carborundum (SiC) in P4_2/mnm by a calculation of effective masses (r2SCAN on HSE06's structure, without spin-orbit coupling) -> abs(Ec↑ − Ec↓) 0.00 eV, vertical energy gap from the conduction band edge to the next band up 3.17 eV, closest approach in energy of the top valence band to the next lower band around the VBM 0.00 eV, mh* along the lightest direction 0.47 m0, hole effective mass in the heaviest direction 1.75 m0, magnitude of the exchange splitting of the valence band edge 0.00 eV [measured: SiC (phase not stated): hole mass 1 m_e (mean value)]